First-principles data

(0001)-oriented β-Si3N4 with surface concentrations of 6.0 × 10¹⁴ NH2/cm² and 6.0 × 10¹⁴ NH/cm², N atom (in a molecule with no bond to the surface; bonded to 2 C and Ta; N-C 1.45 to 1.46 Å, N-Ta 1.98 Å) of intact adsorbed Ta(NMe2)5, areal coverage of 0.67 per square nanometer by HSE06 ΔSCF on r2SCAN+rVV10 geometries (remark: its lab check passed, but had no case like this) → N 1s binding energy (referenced to the vacuum level of the adsorbate-free surface, calibrated to one measured line) 402.41 eV, XPS chemical shift of N 1s from the substrate component 1.98 eV
a-SiO2-coated a-InGaZnO4 (model structure 2), added N atom (bonded to 1 Ga at 1.90 Å, 1 Zn at 1.92 Å and 2 In at 2.07 to 2.36 Å; 1.6 Å into the amorphous InGaZnO4 from the interface) at an O vacancy with 2 N in place of 2 O beside it (charge 0; 2.6 Å into the amorphous InGaZnO4 from the interface) in a stack by r2SCAN ΔSCF on HSE06 geometries (remark: atoms' shifts narrowly missed their lab check; one small model of the interface; includes a wider rearrangement of the stack; atoms move off their sites) → XPS binding energy of N 1s from the valence-band edge of amorphous InGaZnO4, with single-line calibration to experiment 394.68 eV
bare β-Ga2O3(010), N atom (in C4H12N2Si; bonded to 2 C and Si) of reacted SiH(NMe2)3 (split into C4H12N2Si (on Ga and O), H (on Ga) and C2H6N (on Ga)), coverage 0.73 per nm² by r2SCAN ΔSCF on r2SCAN+rVV10 geometries (remark: its lab check passed, but had no case like this; the surface is metastable, as it has a lower form; other products may be lower) → N 1s binding energy (referenced to the vacuum level of the adsorbate-free surface, calibrated to one measured line) 404.57 eV
hydroxylated α-Al2O3 (0001) facet with bridge-bonded OH at a surface concentration of 15.3/nm², N atom (bonded to 3 C and Al) of intact adsorbed AlH3(NEtMe2), areal coverage of 0.73 per square nanometer by HSE06 ΔSCF on r2SCAN+rVV10 geometries (remark: its lab check passed, but had no case like this) → N 1s binding energy (referenced to the vacuum level of the adsorbate-free surface, calibrated to one measured line) 404.76 eV
Ru(0001) with a quarter monolayer of atomic oxygen adsorbed at hcp hollows in a (2×2) arrangement, N atom (bonded to 2 C and Hf; N-C 1.40 to 1.46 Å, N-Hf 2.11 Å; one of 3 alike) of intact adsorbed Hf(NEt2)4, areal coverage of 0.57 per square nanometer by r2SCAN ΔSCF on r2SCAN+rVV10 geometries (remark: its lab check passed, but had no case like this) → N 1s core-level binding energy relative to E_F (calibrated against one experimental peak) 397.22 eV
clean GaN(10-10), surface N atom (bonded to 3 Ga, and to C of the adsorbate; 0.1 Å below the adsorbate-free surface's top heavy atom) beside intact adsorbed Mo(CO)6, areal coverage of 1.01 per square nanometer by PBEsol ΔSCF on r2SCAN+rVV10 geometries (remark: its lab check passed, but had no case like this) → N 1s binding energy (referenced to the vacuum level of the adsorbate-free surface, calibrated to one measured line) 403.12 eV, XPS chemical shift of N 1s from the substrate component 1.04 eV
monoclinic HfO2 with a fluorinated (001) face carrying bridging fluorine at an areal density of 7.6 nm⁻², N atom (bonded to N, and to Hf of the surface) of intact adsorbed N2, areal coverage of 0.95 per square nanometer by r2SCAN ΔSCF on r2SCAN+rVV10 geometries (remark: its lab check passed, but had no case like this; one of several forms of this termination; the surface is metastable, as it has a lower form; less sure, as electrons probably drifted into a level that the hole pulls down) → N 1s binding energy (referenced to the vacuum level of the adsorbate-free surface, calibrated to one measured line) 409.02 eV